surface reaction CH3N* → CH3* + N* over θ-CuAl2(101) (Al/Cu termination) | harmonic transition-state theory on optB88-vdW//rev-vdW-DF2 (remark: the same calculation in rev-vdW-DF2 missed its lab check on barriers; the surface itself rearranges; a lower minimum than the products' lies just after the saddle) | log10 of the backward rate constant in s⁻¹ (300 °C, per site at unit coverages) -8.3
SiCl3CH3* → CH3* + SiCl3* on the Ni/Si-terminated NiSi(010) surface (b < a < c) | harmonic transition-state theory on RPBE//rev-vdW-DF2 (remark: a lower path, on which other bonds change too, may exist; only an estimate, as no saddle converged) | log10 of the backward rate constant in s⁻¹ (300 °C, per site at unit coverages) -9.4 | log10 of the reaction probability per collision from the gas (300 °C) -24.9
reaction SiH3Cl* → SiH2Cl* + H* on Si-terminated CoSi2(111) precovered with 6.3 CH2CHCH2 per nm², A = 1.12 nm² | harmonic transition-state theory on optB88-vdW//rev-vdW-DF2 (remark: the same calculation in rev-vdW-DF2 missed its lab check on clean surfaces' barriers; the surface itself rearranges; the layer rearranges into a higher form than its reference, and a lower one may exist; the barrier may be too high, as the path starts above the reactants' lowest state; the search may have missed a lower arrangement of the layer; a lower path may have been missed; DFT didn't follow the whole path) | log10 of the backward rate constant in s⁻¹ (300 °C, per site at unit coverages) 0.0
CH3CHCH2* → CH2CHCH2* + H* on Si-terminated IrSi(011) (b < a < c) with 15.3 Si nm⁻² preadsorbed, A = 1.57 nm² | harmonic transition-state theory on r2SCAN+rVV10//rev-vdW-DF2 (remark: the same calculation in rev-vdW-DF2 missed its lab check on clean surfaces' barriers; the surface itself rearranges; an adsorbed state may be short-lived; the barrier may be too high, as the path starts above the reactants' lowest state; the layer is metastable) | log10 of the backward rate constant in s⁻¹ (300 °C, per site at unit coverages) -2.2